- Fr<sub>2</sub>Na<sub>3</sub>Br<sub>5</sub> (francium sodium bromide) (No. 12), (100) surface plane, 13.2 Å thin film: r2SCAN meta-GGA surface energy 0.2 J/m2
- TiPo (No. 194), (10-10) surface plane, 6.4 Å thin film: r2SCAN meta-GGA calculated band gap 0.0 eV
- intermetallic NbMo<sub>5</sub>Pt<sub>2</sub> (No. 115), neutral missing Nb atom (VNb), simulation box of 32 atoms: r2SCAN meta-GGA mean outward shift of the defect site's first shell of neighbours -0.069 Å, largest shift of a host atom 0.136 Å
- YPtPdIn (P63mc), Sr substituting for Y, 1 in 8: DFT (PBEsol) substitution energy 1.3 eV
- InAl<sub>3</sub>As<sub>3</sub>Sb (No. 156), neutral As on the In site (AsIn), relative to the pure elements, supercell of 32 atoms: HSE06 hybrid DFT defect formation energy 1.9 eV
- intermetallic AuAl<sub>8</sub> (No. 139), (100) surface plane, 8.5 Å thin film: DFT (PBEsol) work function 4.0 eV
- Cs<sub>2</sub>SnBrI<sub>3</sub> (No. 71): r2SCAN meta-GGA mean electron mass 0.16 m_e
- intermetallic Ag<sub>8</sub>Al<sub>3</sub> (No. 12), neutral missing Al atom (VAl) (next to 12 Ag), 33-atom cell, Al-rich growth conditions: r2SCAN+SOC (remark: doubtful: it includes the strain energy of another functional's geometry) defect formation energy 0.8 eV
- YRu<sub>2</sub>Zn<sub>2</sub>C (yttrium ruthenium zinc carbide) (No. 123), neutral Zn interstitial (Zn<sub>i</sub>), simulation box of 24 atoms: r2SCAN+D3(BJ)-ATM+SOC density of states within about 0.4 eV of the Fermi level 0.371 states/eV per atom
- Ir2Co3Ag (P3m1), (11-20) surface, 6.6 Å film: HSE06 hybrid DFT (remark: doubtful: it includes the strain energy of another functional's geometry) surface energy 1.9 J/m2
- intermetallic Ta<sub>3</sub>W<sub>2</sub> (No. 139), substitutional Nb impurity at the W site (NbW), sublattice concentration 1/10: DFT (PBEsol) substitution energy 0.3 eV
- In2GeSiO7 (Cm), Cd substituting for In, 1 in 6: r2SCAN+rVV10 (remark: doubtful: it includes the strain energy of another functional's geometry) substitution energy 3.4 eV